Computed values

Calculations on BaCO3 in R3m (-1% biaxial strain parallel to (0001)) with DFT-HSE06 yield a cell parameter a of 5.282 Å, a lattice parameter c of 9.437 Å, a theoretical density of 4.311 g/cm³, an avg. NN distance rNN of 1.575 Å, a minimum first-shell distance around Ba of 2.732 Å and a largest Ba–ligand distance in the first coordination shell of 2.856 Å. As measured, unstrained BaCO3 (Pnma) has a density of 4.3 g/cm³ (synthetic).